Simulation summary

At the r2SCAN+rVV10 level, orthorhombic FeTaO₄ (F222, no. 22) shows an E_form of -2.51 eV/atom.

At the r²SCAN level, rhombohedral NbGaCl₆ (R3̄, no. 148) shows a D_calc of 2.828 g/cm^3, a mean distance to the closest neighbouring atom of 2.443 angstrom, an a of 6.499 angstrom, a length of lattice vector c of 18.07 angstrom and an average distance from the Cl site to the atoms in its nearest-neighbour shell of 2.370 angstrom.

According to PET-OMat-S (machine-learned potential), tetragonal YAg₂Zn₂ (I4/mmm, no. 139) has a wavenumber of the lowest-lying optical phonon at the Brillouin zone centre (negative if imaginary) of 85.89 cm-1.

According to r²SCAN, orthorhombic CrWPt₈Pd₂ (Fmmm, no. 69) has an E_form of -0.19 eV/atom.

At the r²SCAN level, trigonal BeCd₂Hg₃Te₆ (P3m1, no. 156) (remark: without LO-TO splitting) shows a highest-frequency Γ mode without LO–TO splitting of 459 cm-1.

According to LDA, ZrRuAg2 (I4/mmm) has a density of electronic states g(E) within roughly 0.2 eV on either side of the Fermi level of 0.376 states/eV per atom and an average band velocity magnitude at EF of 3.699 10⁵ m/s.

At the r2SCAN+D3(BJ) level, rhombohedral CsLi₂AsBr₆ (R3̄, no. 148) (remark: without LO-TO splitting) shows a highest-frequency Γ mode without LO–TO splitting of 292 cm-1.

According to HISS+SOC, rhombohedral NaLiSn₂Br₆ (R3, no. 146) has a bulk modulus B0 of 9 GPa.